Simulation summary

Iron incorporated on the gallium sublattice ($\mathrm{Fe_{Ga}}$) in ZnGaInO$_4$ in P2/m (Ga and Zn ordered in rows, charge +1, spin 2, about Cs symmetry, nucleus: Ga with 5 O at 1.87 to 2.15 Å, 3.32 Å from the atom with the most spin, mean of 2 alike) was studied in hybrid DFT (HSE06) (remark: the isotropic part lacks core polarization), where its isotropic ⁶⁹Ga hyperfine coupling a equals 7.63 MHz and its axial ⁶⁹Ga hyperfine coupling b (A∥ = a + 2b) equals 0.88 MHz. Within PBEsol on HSE06 geometries, a complex of silicon incorporated on the gallium sublattice and a gallium-site vacancy ($\mathrm{Si_{Ga}}$–$\mathrm{V_{Ga}}$) in GaN (charge +1, spin 3/2, about C1 symmetry, nucleus: Ga with 4 N at 1.93 to 1.94 Å, 3.89 Å from the atom with the most spin, mean of 2 alike) (remark: a state with opposed spins is lower; the ground state is unsure; the isotropic part lacks core polarization) is found to have an isotropic ⁶⁹Ga hyperfine coupling a of -30.5 MHz and an axial ⁶⁹Ga hyperfine coupling b (A∥ = a + 2b) of -0.68 MHz. Within r²SCAN on HSE06 geometries, interstitial nitrogen ($\mathrm{N_{i}}$) in monoclinic Ga$_2$O$_3$ (charge 0, spin 1/2, about C1 symmetry, nucleus: Ga with 1 N at 1.94 Å and 5 O at 1.95 to 2.15 Å, 1.94 Å from the atom with the most spin) (remark: the isotropic part lacks core polarization; in a test radical the isotropic part was over 25% off the all-electron value) is found to have an isotropic ⁶⁹Ga hyperfine coupling a of -123 MHz and an axial ⁶⁹Ga hyperfine coupling b (A∥ = a + 2b) of 2.19 MHz.